{"formula": "cesium sodium aluminum fluoride (Cs₂NaAl₃F₁₂)", "sg": "No. 212", "xc": "r²SCAN0", "net spin moment [μB/atom]": 0.00}
{"formula": "barium iron oxide (Ba₃FeO₅)", "sg": "No. 97", "xc": "r2SCAN meta-GGA", "net spin moment [μB/atom]": 0.00}
{"formula": "chromic anhydride (CrO₃)", "sg": "No. 146", "xc": "HSE06 hybrid DFT", "calculated bandgap [eV]": 2.58, "experimental value": "CrO3 (Ama2): optical gap = 2.0 eV"}
{"formula": "Rb2AgIrBr6", "sg": "Fm-3m", "xc": "HSE06 hybrid DFT", "calculated smallest direct band-gap energy E_g,dir [eV]": 1.60}